First-principles data

Compound; Space group; System; measured; Functional; Calculated largest gap near EF [eV]; Calculated occupied-unoccupied gap [eV]
YInSe3; P3m1; tellurium incorporated on the selenium sublattice (next to 1 In), 1/27 substitution; -; HSE06+D3(BJ); 1.429; 1.429
wurtzite ZnS; -; -; band gap = 3.91 eV (2H, 2 K, gap at Gamma); HSE12s; 3.516; 3.516